Computed values

crystal, symmetry, method, volume [Å³/atom]
HfZrSn2S8, C2/m, SevenNet-l3i5 (machine-learned potential), 24